Simulation summary

4H-CSi, O_C–C_Si complex, 4H polytype, charge +1, spin 1/2, on the hexagonal site of C and the quasi-cubic site of Si, about Cs symmetry; PBEsol on HSE06 geometries; combined contribution of all carbon atoms to the net spin magnetisation 0.68 electrons; combined contribution of all oxygen atoms to the net spin magnetisation 0.02 electrons; combined contribution of all silicon atoms to the net spin magnetisation 0.30 electrons
cleavage of the Y–O bond by aqueous F⁻ in the Y(OH)F(H2O)-OY(OH)2(H2O) cluster model of Y2O3, 3 further explicit waters, etchant at 1 mol/L, a path on which the metal first binds the new group; r²SCAN-D4/SMD//B3LYP-D4 (remark: this method missed its lab check; includes the metal's uptake of water; the metal may hold too few waters; forms with a further bridge, which can be much lower, were left out); ΔG of the reactant complex vs. separated reactants (25 °C) -64.3 kJ mol⁻¹; Gibbs free energy change at 25 °C from the separated reactants to transition state 1 (Y-F bond-forming step) -42.8 kJ mol⁻¹
orthorhombic (Pca2_1) Hf0.5Zr0.5O2(111) ferroelectric capacitor with Ru(0001) electrodes at zero bias, 6 cation planes thick, ordered alloy, hcp Ru strained to fit the film, abrupt single-domain model, polarization counted from cubic fluorite, polarized from bottom to top, with one added O atom just under cation plane 3 from the bottom (by its place in the cubic fluorite), one per 45 Å², neutral cell, planes counted from the interface that the polarization points away from; r²SCAN+rVV10 (remark: not checked against measurements; the defect may be spread over several sites); shift of the local bands in cation layer 1 caused by the defect, measured from the Fermi energy 0.22 eV; shift of the local bands in cation layer 2 caused by the defect, measured from the Fermi energy 0.39 eV; shift of the local bands in cation layer 3 caused by the defect, measured from the Fermi energy 0.31 eV; shift of the local bands in cation layer 4 caused by the defect, measured from the Fermi energy 0.19 eV; shift of the local bands in cation layer 5 caused by the defect, measured from the Fermi energy 0.12 eV; shift of the local bands in cation layer 6 caused by the defect, measured from the Fermi energy 0.04 eV
non-crystalline In–Ga–Zn oxide with [In]:[Ga]:[Zn] = 1:3:6, O atom (bonded to 1 In, 1 Ga and 2 Zn; 2.71 Å from the defect) at interstitial H (charge -1; as H on metal; nearest metals Zn at 1.7 Å, Ga at 1.9 Å, Ga at 2.8 Å, In at 2.8 Å and Zn at 2.9 Å); LAK on r²SCAN geometries (remark: such values missed their lab check; a learned potential made the glass; usually not the lowest form at this charge; the sign means little, as η is near 1); electric quadrupole coupling constant C_Q of the O-17 nucleus -2.34 MHz
gaseous ReBr2, name: rhenium dibromide; binary-encounter-Bethe (BEB) theory on G0W0 levels//ωB97X-D3(BJ) (remark: not checked against measurements); total cross section for ionization by electron impact at 10 eV 0.131 Å²; total cross section for ionization by electron impact at 12 eV 1.05 Å²; total cross section for ionization by electron impact at 15 eV 3.76 Å²; total cross section for ionization by electron impact at 20 eV 7.50 Å²; total cross section for ionization by electron impact at 30 eV 11.7 Å²; total cross section for ionization by electron impact at 50 eV 14.4 Å²
amorphous In-Zn mixed oxide with a molar In-to-Zn ratio of 5:1, In atom (bonded to 5 O; 2.00 Å from the defect) at an O vacancy (charge 0; the missing O was bonded to 3 In; nearest metals In at 1.6 Å, In at 1.7 Å, In at 2.0 Å and In at 3.8 Å); LAK on r²SCAN geometries (remark: such values missed their lab check, which had only other elements; a learned potential made the glass); ¹¹⁵In quadrupolar coupling constant C_Q -112 MHz
amorphous Hf2Si2O5N2, reaction Hf-O + HCl → Hf-Cl + H-O of one molecule with one Hf-O bond, at one 1.97 Å bond picked as typical, with the attacked Hf bonded to 4 O and 2 N, and the leaving O to 2 Hf at an angle of 132° to the bond; PBE0-D3(BJ) on r²SCAN+rVV10 geometries (remark: a learned potential made the glass); computed gamma-point energy gap of the simulation cell before exposure to the molecule 4.96 eV
otherwise clean Si(001)-2×1, reaction SnCl3* → SnCl2* + Cl* (decomposition of an adsorbed fragment; the group's Cl moves to a surface Si atom that is three or more bonds from its site, and its Sn atom bonds to a surface Si atom that is three or more bonds from its site) at neighbouring atoms of two dimers in one row (Si-SnCl3 and Si-Cl), 2.36 nm² cell; r²SCAN+rVV10 (remark: the surface rearranged as it relaxed); zero-point-energy contribution to the activation barrier 0.00 eV